* fcc Pt (110)/rhombohedral CuAlO2 (01-12) stack: r2SCAN+rVV10 with HSE06 band edges (remark: this method failed a lab check: a barrier's change between two metals on one substrate) electron Schottky barrier 1.91 eV, hole Schottky barrier 1.59 eV